With DFT-r2SCAN, we obtain for U3ReO12 [No. 229] (remark: doubtful: the cell and its end members may not have kept one structure) a mixing energy relative to UO3 and ReO3 in the Pm-3m structure of 69.80 meV atom⁻¹.